Task: estimate the r2SCAN result for Cl6PbRa (No. 148) (remark: doubtful).
Answer: directionally averaged hole effective mass (harmonic mean) 2.110 m0

Q: What does PBEsol give for N2NiOSr3 (No. 123) (remark: doubtful: the gap is so narrow that the bands may be inverted)?
A: The directionally averaged hole effective mass (harmonic mean) is 0.820 m0.

Q: What does rev-vdW-DF2 give for pyrophyllite dehydroxylate (Al2O11Si4)?
A: The directionally averaged hole effective mass (harmonic mean) is 4.041 m0.

Q: What does r2SCAN give for Pb3MgS4 (P4/mmm) (+3% biaxial strain in the (001) plane, other dimensions held)?
A: The directionally averaged hole effective mass (harmonic mean) is 0.174 m0, the energy relative to the unstrained structure is 19.07 meV atom⁻¹ and the avg. in-plane stress (+ = tension) is 3.806 GPa.

Q: What does PBEsol give for Bi2O9Si3 (No. 176)?
A: The directionally averaged hole effective mass (harmonic mean) is 1.951 m0.

Task: estimate the vdW-DF-C09 result for FeNb2S6 (Cm) (+1.6% uniaxial strain along [010]) (remark: doubtful).
Answer: directionally averaged hole effective mass (harmonic mean) 1.833 m0

Q: What does r2SCAN+rVV10 give for lithium niobate-type MgO3Ti (under biaxial strain of +1% in the (0001) plane)?
A: The directionally averaged hole effective mass (harmonic mean) is 2.092 m0, the energy relative to the unstrained structure is 2.481 meV atom⁻¹ and the avg. in-plane stress (+ = tension) is 3.887 GPa.

Task: estimate the LDA result for half-Heusler PbPtZr.
Answer: directionally averaged hole effective mass (harmonic mean) 0.358 m0, G_VRH 60.46 GPa, VRH-averaged elastic modulus E 159.3 GPa, single-crystal elastic constant C11 215.7 GPa and single-crystal elastic constant C12 109.9 GPa